DFT results

formula & space group & case & method & defect formation energy at the valence band maximum (q = +1) [eV] & defect formation energy at the valence band maximum (q = 0) [eV] \\
\hline
ordered Cd0.75Zn0.25S & P-43m, No. 215 & Al_Zn center, at the defect's most favorable μ limit & r2SCAN with HSE06 band edges & -1.93 & 0.37 \\